First-principles data

Calculations on GeP2 (space group Pa-3, no. 205) with TM yield an atomic volume of 17.0 Å3/atom.

Calculations on Gd3Ag3Si2Ge (space group P-62m) with DFT-r2SCAN yield an atomic volume of 20.7 Å3/atom.

Calculations on B2Br3I3 (space group Pm) with rev-vdW-DF2 yield an atomic volume of 34.5 Å3/atom.

Calculations on P3Cl14Br (space group I4/m) with PET-OMAD-S+D3(BJ) (machine-learned potential) yield an atomic volume of 23.9 Å3/atom.

With DFT-r2SCAN, we obtain for ZrTiPd2Si4 (space group Pm, no. 6) (-1.5% biaxial strain in the (001) plane) an atomic volume of 15.6 Å3/atom.

Calculations on CHN (space group I4mm, no. 107) (at 2 GPa) with rev-vdW-DF2 yield an atomic volume of 10.8 Å3/atom.

With DFT-PBEsol, we obtain for SrHfFe4Ge4 (space group C2/m, no. 12) an atomic volume of 15.8 Å3/atom.

With DFT-r2SCAN, we obtain for YIr2P2 (space group P4/nmm) an atomic volume of 16.1 Å3/atom.

Calculations on MnCo4Te6 (space group R-3, no. 148) (-1% biaxial strain in the (0001) plane) with DFT-PBEsol (remark: not the ground state) yield an atomic volume of 18.4 Å3/atom.

With r2SCAN+SOC, we obtain for Zr4Au4AlGa3 (space group P-43m, no. 215) (+1% uniaxial strain along [001]) an atomic volume of 20.5 Å3/atom.

With DFT-PBEsol, we obtain for ZrPd2NiSi4 (space group Pm, no. 6) an atomic volume of 14.5 Å3/atom.

Calculations on MoSe2 (space group C2/m, no. 12) (+0.75% biaxial strain in the (100) plane) with rVV10 yield an atomic volume of 21.7 Å3/atom.